First-principles data

According to DFT (PBEsol), K2Li2Se4Zr in C2/m has a lowest optical phonon at the zone centre (negative if imaginary) of 61.07 cm⁻¹.

At the DFT (PBEsol) level, AgAuO2 in Pmmm shows a lowest optical phonon at the zone centre (negative if imaginary) of 69.31 cm⁻¹.

At the r2SCAN meta-GGA level, Al3As4In3Sb2 in P3m1 (-3% biaxial strain in the (11-20) plane) shows a volume of 27 Å³ per atom.

According to DFT-LDA, GeHfO8Sn2 in C2/m (on the lattice of HfTi2GeO8) has a calculated band gap of 2.8 eV.